Computed values

According to r2SCAN+rVV10, the tetragonal polymorph of HfO2 (P42/nmc) with 6.25% of its cation sites taken by Sr and 6.25% by W (stress-free, Hf28Sr2W2O64 SQS supercell, one configuration) (remark: the tetragonal cell is distorted, and is tetragonal only on average) has a Bader charge of Sr (average) of 1.59 e, a Bader charge of Hf (average) of 2.73 e, a Bader charge of W (average) of 3.09 e and a Bader charge of O (average) of -1.34 e.